Calculations on an In atom (bonded to 6 O at 2.07 to 2.48 Å) in amorphous multicomponent oxide with In, Ga and Zn cations in a mole ratio of 2:2:1 (defect-free quenched configuration #7) with r²SCAN with semicore states (remark: such values missed their lab check, which had only other elements; a learned potential made the glass; the sign means little, as η is near 1) yield a ¹¹⁵In quadrupolar coupling constant C_Q of -186 MHz.